near-interface C_O in an a-Al2O3/a-InGa3Zn2O8 stack, 1.0 Å into the amorphous InGa3Zn2O8 from interface 1 by TASK (remark: one site in one model; a metastable level in HSE06; the glass itself may hold the carrier; a nearby site is lower; a lower state of another sort isn't counted; includes a wider rearrangement of the stack; an unsure charge correction; the same calculation in HSE06 missed its lab check) -> thermodynamic charge-state transition energy (+6/+4) measured from the valence band top of amorphous InGa3Zn2O8 2.45 eV
interstitial F atom in the vicinity of the a-HfO2/a-InGa3Zn2O8 interface, 5.4 Å into the amorphous InGa3Zn2O8 from interface 1, bonded to 1 Ga at charge +1, bonded to 2 Zn at charge -1 by HSE (remark: one site in one model; a metastable level; the glass itself may hold the carrier; includes a wider rearrangement of the stack; involves a charge at which the stack's own anions bond to each other; the defect moves or rebonds away from this site; this method missed its lab check) -> thermodynamic charge-state transition energy (+1/0) measured from the valence band top of amorphous InGa3Zn2O8 2.63 eV, EC − Et (+1/0, a-InGa3Zn2O8) 0.23 eV, thermodynamic charge-state transition energy (+1/0) measured from the valence band top of amorphous HfO2 2.23 eV, EC − Et (+1/0, a-HfO2) 3.33 eV